Q: What does HSE06 give for Ni at the In position in orthorhombic silver indium sulfide?
A: The (0/-1) thermodynamic transition level above the valence band edge is 0.37 eV and the (0/-1) thermodynamic transition level below the conduction band edge is 1.23 eV.

Task: estimate the HSE06 result for Ge at the Sb position in orthorhombic antimony selenide (4c lattice site at (0.36, 0.25, 0.96) in reduced coordinates).
Answer: (+1/-1) thermodynamic transition level above the valence band edge 0.52 eV and (+1/-1) thermodynamic transition level below the conduction band edge 0.93 eV